Calculated properties

crystal  case  method  remark  result
silanol-terminated SiO₂ (α-cristobalite, (101) face) with 4.9 single ≡Si–OH sites per nm²  surface O atom (bonded to H and Si, and to Hf of the adsorbate; donating an H bond to N; level with the adsorbate-free surface's top heavy atom) beside the adsorbed product of the step O-Hf(C5H5)(NMe2)2* + O3 → O-Hf(NMe2)2(C5H5O3)* (earlier: HfCp(NMe2)3 binds at O-H and loses NMe2 as HNMe2), coverage 0.61 per nm²  PBEsol ΔSCF on r2SCAN+rVV10 geometries  its lab check passed, but had no case like this; the product may have lower forms  O 1s core ionization energy (relative to the vacuum level of the surface with no adsorbate, calibrated using one experimental peak) 538.54 eV; XPS chemical shift of O 1s from the substrate component 0.60 eV
reaction Cu(acac)2* → Cu(CH3C(O)CHC(CH2)O)(acac)* + H* on Al-terminated θ-CuAl2(001) precovered with 1.6 acac per nm²  1.83 nm² cell, acac: acetylacetonate  harmonic transition-state theory on r2SCAN+rVV10//rev-vdW-DF2  the same calculation in rev-vdW-DF2 missed its lab check on clean surfaces' barriers; the surface itself rearranges; the layer rearranges into a higher form than its reference, and a lower one may exist; it may split as it lands; may be too fast, as any rise to the separated fragments isn't counted  200 °C forward rate constant, log10(k/s⁻¹) 1.5; 300 °C forward rate constant, log10(k/s⁻¹) 3.4; 400 °C forward rate constant, log10(k/s⁻¹) 4.7
rock salt AlN with Sc on 8.33% of the cation sites  stress-free, one quasi-random Al44Sc4N48 cell  DFT-PBEsol  -  unit-cell dimension a 4.089 Å
oxygen vacancy in amorphous mixed Ga–Zn oxide, metal ratio Ga:Zn = 2:1  mean over O sites bonded to 2 Ga  DFT-r2SCAN  a learned potential made the glass; not checked against measurements  E − ⟨E⟩ over O sites at q = +2 0.20 eV
Mn-doped monoclinic ZrO₂ (P21/c) with Mn on 6.25% of cation sites and charge-compensating vacancies on 3.12% of O sites  stress-free, one quasi-random Zr30Mn2O62 cell  DFT-r2SCAN  not checked against measurements  energy relative to the polar orthorhombic Pca2_1 phase -49.7 meV per formula unit
amorphous In-Ga-Zn oxide (In:Ga:Zn = 3:1:2)  O atom (bonded to 1 Ga and 3 Zn; 2.55 Å from the defect) at an O vacancy (charge 0; the missing O was bonded to 1 In, 1 Ga and 2 Zn; nearest metals Ga at 1.8 Å, Zn at 1.9 Å, Zn at 2.4 Å, In at 2.5 Å and In at 3.4 Å)  DFT-r2SCAN  not checked against measurements; a learned potential made the glass; with the core hole its sign may differ  initial-state O 1s core-level binding energy shift relative to the O average in the defect-free film 0.43 eV; defect-induced initial-state shift in the O 1s binding energy of the same atom 0.13 eV
otherwise hydrogen-covered silicon (110) face  loss peak (mostly the Ge-H stretch of GeH bonded to Ge and two Si) in the infrared difference spectrum (after less before, reacting groups only, field normal to the surface, 20 cm-1 line width) of the step Cl* + H* → HCl(g) (at two bonded surface atoms (Ge-Cl and Ge-H)), 1.3 nm² cell  r2SCAN+rVV10  the product may have lower forms  harmonic normal-mode frequency 2077 1/cm
β-Si3N4(0001) with 6.0 NH2 and 6.0 NH per nm²  band of the symmetric N-H stretch of weakly hydrogen-bonded NH2 bonded to Si (3 modes per cell) at the reacting site before the step N-H* + HfCp(NMe2)3 → N-Hf(C5H5)(NMe2)2* + HNMe2, 1.5 nm² cell  r2SCAN+rVV10  such values missed their lab check in r2SCAN+rVV10  harmonic band position averaged over modes with intensities as weights 3498 1/cm; harmonic wavenumber with deuterium substituted for hydrogen 2528 1/cm